(010)-oriented Li₂TaNbO₆ surface [Amm2], slab thickness = 6.6 Å; DFT (PBE); ionization energy: 7.76 eV
GaAl₅PSb₅ [Pm]; PET-OMat-S (machine-learned potential); mean atomic volume: 28.4 Å³/atom
(0001)-oriented alpha-quartz germanium dioxide surface [P3₂21], slab thickness = 11.3 Å; DFT-LDA; E_vac − E_CBM: 5.53 eV
ordered Sn₀.₇₅Si₀.₂₅O₂ [C2/m]; DFT (PBEsol); crystal density: 6.444 g/cm³; mean NN distance: 1.903 Å; unit cell dimension a: 9.125 Å; lattice constant b: 6.181 Å; c-axis length: 4.680 Å; β (conventional cell): 90.08 deg
(110)-oriented CoNi surface [P4/mmm], slab thickness = 5.2 Å; DFT (PBEsol); work function Φ: 4.96 eV
HfSi₅N₈ [I4̄], neutral vacant N site (next to 3 Si), 28-atom host supercell, chemical potentials taken from the elemental phases; DFT (PBEsol) (remark: doubtful); defect formation enthalpy ΔHf: 4.94 eV
Ga₂AlAs₃ [Imm2]; DFT (PBEsol); unit cell dimension a: 4.025 Å; lattice constant b: 12.07 Å; c-axis length: 5.684 Å; crystal density: 4.705 g/cm³; mean NN distance: 2.461 Å; minimum interatomic distance: 2.458 Å
GST124 [R3m], ultrathin sheet, 1L; rev-vdW-DF2; mean NN distance: 2.980 Å; thickness between the outermost atoms: 11.15 Å; unit cell dimension a: 4.234 Å
lithium indium telluride [P3m1], neutral vacant Te site (next to 1 In and 3 Li), 36-atom host supercell, chemical potentials taken from the elemental phases; PET-MAD-S 1.6+D3(BJ) (machine-learned potential); defect formation enthalpy ΔHf: 1.23 eV
(100)-oriented beta-gallium oxide surface [C2/m], slab thickness = 17.9 Å; vdW-DF2 (remark: doubtful: it includes the strain energy of another functional's geometry); specific surface energy: 0.48 J m-2
ZrTiN2 [R-3m], (11-20) surface, 4.7 Å film; DFT (PBE) (remark: doubtful); D(E) averaged from about 0.2 eV below to about 0.2 eV above EF: 0.526 states/eV per atom
(110)-oriented Y₂ScInN₄ surface [P4mm], slab thickness = 7.1 Å; SCAN; ionization energy: 3.62 eV